Calculated properties

Q: What does r²SCAN give for hcp Ru(11-20) with one adsorbed O atom per cell (80 Å² surface cell) (remark: not checked against measurements)?
A: The share of surface-reflected electrons that conserve k∥ is 0.68 and the R_inter (fraction of electrons reflected into another band) is 0.48.

Task: estimate the PBE0-D3(BJ)//ωB97X-D3(BJ) result for the vapor-phase conversion of WCl₆ to W(N(CH₃)₂)Cl₅ by ligand exchange with SiH₃N(CH₃)₂ (byproduct SiH₃Cl) (remark: not checked against measurements).
Answer: ΔH_r(T = 298 K) -75.7 kJ mol⁻¹

Q: What does r²SCAN+rVV10 give for wurtzite AlN doped with 16.7% Gd on the cation sites ((0001) film, in-plane biaxial strain 0%, a single quasi-random Al₄₀Gd₈N₄₈ configuration) (remark: this method missed its lab check)?
A: The high-frequency dielectric constant perpendicular to the c axis is 4.85 and the out-of-plane optical dielectric constant (parallel to c) is 4.97.

Task: estimate the HSE06 ΔSCF on r²SCAN+rVV10 geometries result for a surface Ga atom (bonded to 3 N, and to S of the adsorbate; 0.1 Å above the adsorbate-free surface's top heavy atom) beside reacted EtSH (split into C2H5S (on Ga) and H (on N)) on bare GaN(10-10) surface (coverage = 1.01/nm2) (remark: its lab check passed, but had no case like this; other products may be lower).
Answer: Ga 2p3/2 BE shift from the substrate signal 0.31 eV

Q: What does r²SCAN-D4//ωB97X-D3(BJ) give for the gas-phase dissociative electron attachment e⁻ + ZnH(CF3) → Zn(CF3) + H⁻ (remark: not checked against measurements)?
A: The 0 K thermochemical limit for the reaction is 2.57 eV.

Q: What does r²SCAN on HSE06 geometries give for the H–Cl complex (Hᵢ–Cl_C) in 4H-SiC (4H polytype, charge -1, spin 1/2, on the hexagonal site of C, about C1 symmetry, nucleus: H with 1 Si at 1.49 Å, part of the defect, 5.26 Å from the atom with the most spin)?
A: The isotropic hyperfine constant a of the ¹H nucleus is -0.24 MHz, the ¹H dipolar hyperfine coupling T (A∥ = a_iso + 2T) is 0.27 MHz and the local spin population from Voronoi analysis is 0.000 electrons.

Task: estimate the ωB97M-V//ωB97X-D3(BJ) result for the gas-phase dissociative ionization e⁻ + CoCp(N2) → CoCp⁺ + N2 + 2 e⁻ (remark: not checked against measurements).
Answer: 0 K thermochemical limit for the reaction 7.61 eV

Q: What does r²SCAN+rVV10 give for a C atom (in C3H9OSi; bonded to 3 H and O) of the adsorbed product of the step O-SiMe3* + H2O2 → O-SiMe2(OMe)* + H2O (earlier: SiMe3(NMe2) binds at O-H and loses NMe2 as HNMe2) on α-cristobalite SiO2(101) with 4.9 single silanols per nm² (coverage 0.61 per nm²) (remark: the product may have lower forms)?
A: The C–H bond length is 1.09 Å, the C–O bond length is 1.43 Å and the height above the topmost non-hydrogen atom of the adsorbate-free surface is 2.1 Å.

Task: estimate the HSE06 on r²SCAN geometries result for an O atom (neighbours Zn at 1.96 Å (which has 4 O), Zn at 2.01 Å (4 O), Zn at 2.09 Å (4 O), In at 2.15 Å (3 O); 3.47 Å from the defect) at an O vacancy holding one H (charge 0; as H on metal; the missing O was bonded to 1 In, 1 Ga and 1 Zn; nearest metals In at 1.8 Å, Zn at 2.0 Å, Ga at 2.3 Å, In at 3.7 Å and Zn at 4.1 Å) in low-density a-InGaZnO₄ (ρ = 4.75 g/cm³) (remark: not checked against measurements; a learned potential made the glass; this form is never the stable one in HSE06).
Answer: ¹⁷O a_iso -92.0 MHz, ¹⁷O hyperfine coupling A_xx (smallest-magnitude principal value) -74.0 MHz, ¹⁷O hyperfine coupling A_yy (intermediate-magnitude principal value) -74.0 MHz and largest-magnitude principal component of the oxygen-17 hyperfine interaction -127 MHz

Q: What does CCSD(T)//ωB97X-D3(BJ) give for the GaF⁺ + O + 2e⁻ channel in electron ionization of gaseous GaOF (remark: not checked against measurements)?
A: The 0 K thermochemical limit for the reaction is 13.52 eV.

Task: estimate the a collision-limit estimate on PBE0-D3(BJ) result for the gas-phase reaction WCl5(NCMe) → WCl5 + MeCN (NCMe: acetonitrile) (remark: not checked against measurements; spin-orbit coupling is treated only roughly).
Answer: log10 of the upper-bound first-order rate constant (s⁻¹) in the high-pressure limit at 200 °C 8.3, log10 of the upper-bound first-order rate constant (s⁻¹) in the high-pressure limit at 300 °C 9.8 and log10 of the upper-bound first-order rate constant (s⁻¹) in the high-pressure limit at 400 °C 10.8

Q: What does harmonic transition-state theory on r²SCAN+rVV10//rev-vdW-DF2 give for the loss of one H atom from adsorbed SiH₄ to the Mo(110) surface, leaving SiH₃* and H*, at a bromine precoverage of 6.2 atoms per nm² (lateral cell area: 1.12 nm²) (remark: the same calculation in rev-vdW-DF2 missed its lab check on clean surfaces' barriers; an adsorbed state may be short-lived)?
A: The lg(k_rev/s⁻¹) at 300 °C, site-normalised, unit coverages is 5.4.

Task: estimate the r²SCAN-D4//ωB97X-D3(BJ) result for the SnF(NH₂)₂⁺ + F + 2e⁻ channel in electron ionization of gaseous SnF₂(NH₂)₂ (remark: not checked against measurements).
Answer: 0 K thermochemical limit for the reaction 12.46 eV

Q: What does HSE give for Ti migration by the interstitial mechanism in monoclinic ZrO2 [P21/c] (path: the lowest for long-range travel along one line, charge +2) (remark: a change of spin could lower the barrier; not checked against measurements)?
A: The minimum eigenvalue of ΔP_ij = P_ij(saddle) − ⟨P_ij(ground state)⟩, averaged over orientations, P being the elastic dipole tensor (positive for expansion) is -3.0 eV, the intermediate principal value of the saddle-point elastic dipole tensor relative to the orientation-averaged ground state (positive = expansive) is 13.8 eV and the largest eigenvalue of ΔP_ij = P_ij(saddle) − ⟨P_ij(ground state)⟩ averaged over orientations (positive for lattice expansion) is 25.7 eV.

Q: What does HSE give for LiCu₂Si [#225] (r2SCAN-optimized geometry)?
A: The ρ₀λ product (constant mean free path approximation) is 9.11 ×10⁻¹⁶ Ω m².

Task: estimate the r²SCAN result for an O atom (bonded to 3 In; 3.58 Å from the defect) at an O vacancy (charge +2; the missing O was bonded to 4 In; nearest metals In at 2.1 Å, In at 2.2 Å, In at 2.4 Å, In at 2.8 Å and In at 3.6 Å) in amorphous In-Zn mixed oxide with a molar In-to-Zn ratio of 5:1 (remark: such values missed their lab check; a learned potential made the glass).
Answer: ¹⁷O QCC (C_Q) 3.45 MHz and EFG asymmetry parameter η 0.64

Q: What does r²SCAN+rVV10//rev-vdW-DF2 give for the cyclo[CCCH₂CH₂CHCHCHCH₂] surface species on rhodium (211) (remark: the same calculation in rev-vdW-DF2 missed its lab check; the slab's lower magnetic state isn't used)?
A: The formation energy referenced to gas-phase CH₄ and H₂ is 6.68 eV.

Task: estimate the ωB97M-V//ωB97X-D3(BJ) result for loss of SiH₃ from gas-phase Si₃H₈⁺ to form Si₂H₅⁺ (remark: not checked against measurements).
Answer: fragmentation energy at 0 K 1.61 eV

Task: estimate the r²SCAN-D4//ωB97X-D3(BJ) result for the gas-phase dissociative ionization e⁻ + NbCl4(NHMe) → NbCl4⁺ + NHMe + 2 e⁻ (remark: not checked against measurements).
Answer: 0 K thermochemical limit for the reaction 10.20 eV

Task: estimate the rev-vdW-DF2 result for Al(CH₃CH(CH₂)CH₃)2I on Al/Sc-terminated Al₃Sc(111) (remark: this method missed its lab check; an adsorbate has partly split; some starts fell apart, so it may be short-lived).
Answer: E_ad (negative = bound) -2.07 eV and ΔE_f [Al(s), CH₄(g), HI(g), H₂(g) reference] 2.03 eV

Task: estimate the HSE06-D3(BJ)//r²SCAN+rVV10 with a CCSD(T) cluster correction result for the reaction BH3(g) → BH2* + H* (dissociative adsorption) at the two atoms of the upper terrace's last dimer (bare Si and bare Si) on otherwise H-saturated Si(001)(2×1) containing rebonded SB steps (lateral cell area of 4.73 nm²) (remark: not checked against measurements).
Answer: E_ads before reaction (negative = bound) -1.90 eV and ΔE_rxn from the separated reactants to the product -1.95 eV

Q: What does optB88-vdW//rev-vdW-DF2 give for cyclo[CH2CH2CH2CH2CH2CH] adsorbed on Si-terminated C49-TiSi2(021) (axes a < c < b) (remark: the same calculation in rev-vdW-DF2 missed its lab check)?
A: The formation energy referenced to gas-phase CH₄ and H₂ is 3.36 eV.

Task: estimate the DD-r²SCAN result for Sn on Si's site in beta-Si3N4 [P63/m] (net spin 0 μB at charge 0 and 1 μB at charge -1) (remark: one charge is never the lowest (negative U)).
Answer: acceptor level (0/-) above E_v 5.80 eV and acceptor level (0/-) below E_c 1.15 eV

Q: What does r²SCAN on r²SCAN+rVV10 geometries give for a C atom (bonded to 3 H and C; one of 2 alike) of intact adsorbed iPrOH on bare TiN(100) (coverage 0.86 per nm²)?
A: The C Bader charge (ground state) is 0.08 e and the CLS_max − CLS_min for C 1s over like atoms (initial state) is 0.21 eV.

Q: What does LAK + Landauer transport give for the Si-terminated fluorite CoSi2(111) / about 5 Å of melt-quenched TaN / Si-terminated fluorite CoSi2(111) junction (minimum energy among 3 small samples, stack listed from the bottom, parallel close-packed rows, electrodes aligned with each other) (remark: the same calculation in r2SCAN missed its lab check on sharp joins of pure metals; a learned potential made the glass; the film has reacted with the leads)?
A: The RA is 4.28 fΩ m², the average probability of electron reflection is 77.8 % and the specific Landauer conductance (per unit area) is 0.1818 ×10¹⁵ S/m².

Task: estimate the ωB97M-V//ωB97X-D3(BJ) result for the gas-phase ligand exchange Si(CH3)3(N(CH3)2) + Al(CH3)3 → Si(CH3)4 + Al(N(CH3)2)(CH3)2 (remark: not checked against measurements).
Answer: enthalpy of activation at 298 K (singlet pathway, from separated reactants) 57.5 kJ mol⁻¹

Task: estimate the r²SCAN+rVV10 result for HfO₂ with the monoclinic P21/c structure, Sr acceptors on 3.12% of the cation sublattice, O-site vacancies (1.56%) providing charge compensation (Hf₃₁SrO₆₃ SQS supercell, one configuration, matched to the polar phase's (001) plane at -1% biaxial strain, own lowest-energy orientation) (remark: not checked against measurements).
Answer: calculated band-gap energy (counting any defect levels) 4.38 eV

Task: estimate the PBEsol on r²SCAN+rVV10 geometries result for a freestanding (101)-oriented tetragonal HfO₂ (P42/nmc) thin film with a thickness of 6 cation layers (Mg in the cation layer nearest the surface, 1 Mg-for-Hf substitution and 1 missing O per 45 Å² cell, nothing adsorbed, axes of the 3.6 × 3.6 × 5.2 Å cell) (remark: not checked against measurements; includes the doped film's leaving its phase).
Answer: solution energy (taking up rock-salt MgO and giving off monoclinic HfO2) -0.875 eV per Mg and vacuum-level offset of the doped film minus that of the undoped film (dopant-side face relative to the opposite face) 1.81 eV

Q: What does ωB97M-V without VV10//ωB97X-D3(BJ) give for gaseous ZnI2 (name: zinc diiodide) (remark: not checked against measurements)?
A: The mean static electronic polarizability volume α′ is 14.5 Å3.

Task: estimate the r²SCAN-D4//ωB97X-D3(BJ) result for the gas-phase dissociation BMe3(NCMe) → BMe3 + MeCN (NCMe: acetonitrile) (remark: not checked against measurements).
Answer: bond dissociation energy at 0 K 0.19 eV

Task: estimate the LAK on r²SCAN geometries result for an O atom (bonded to 1 Ga and 2 Zn; to 1 Ga and 3 Zn without the defect; 2.74 Å from the defect) at an O vacancy (charge +2; the missing O was bonded to 1 Ga and 3 Zn; nearest metals Zn at 2.0 Å, Zn at 2.5 Å, Zn at 2.7 Å, Ga at 2.8 Å and Ga at 3.1 Å) in non-crystalline In–Ga–Zn oxide with [In]:[Ga]:[Zn] = 1:3:6 (remark: such values missed their lab check; a learned potential made the glass; includes a lasting rearrangement of the glass).
Answer: ¹⁷O QCC (C_Q) 3.85 MHz

Task: estimate the ωB97X-D3(BJ) result for the gas-phase abstraction pathway from BBr₃ + CH₃ to BBr₂ + CH₃Br.
Answer: reaction entropy change ΔS at 298 K and a pressure of 1 bar 19.7 J/(mol K) and zero-point energy correction to the reaction enthalpy 14.1 kJ mol⁻¹